{"compound": "AgGaAl₁₄", "space_group": "Amm2, orthorhombic", "method": "r²SCAN", "energy of formation [eV per atom]": 0.04}
{"compound": "Y₂Zn₅Ga₃", "space_group": "P4̄m2, tetragonal", "method": "r²SCAN", "energy of formation [eV per atom]": -0.45}
{"compound": "CaMg₉Ni₃", "space_group": "C2/m, monoclinic", "method": "r²SCAN", "energy of formation [eV per atom]": -0.05}
{"compound": "MgZrZn₄", "space_group": "P6/mmm, hexagonal", "method": "r²SCAN", "energy of formation [eV per atom]": -0.29}